At the rev-vdW-DF2//r²SCAN+rVV10 level, the reaction Ga* + 3 F* + 2 PEt3(g) → Ga vacancy + GaF3(PEt3)2(g) at a top Ga atom (originally bonded to 5 F) on fivefold site of GaF₃(01-12) (periodic surface cell, 2.01 nm² in area) (remark: not checked against measurements) shows a ΔE_overall per atom removed of 1.25 eV.